First-principles data

Compound & Case & Functional & Remark & ⟨ICOHP⟩ of intact Mo–Mo back bonds, before modification, surface Mo sites taking up 1 added Cl [eV] & Post-modification mean ICOHP of surviving Mo-Mo back bonds at surface Mo bonded to 1 added Cl [eV] \\
\hline
initially clean Mo(100) after adsorption of 5.1 Cl atoms per nm² & in-plane supercell area: 0.79 nm2 & r²SCAN+rVV10 & a rebuilt layer, which a real surface needn't reach; from a provisional projection; r2SCAN+rVV10's magnetism here may be an artefact & -2.24 & -1.89 \\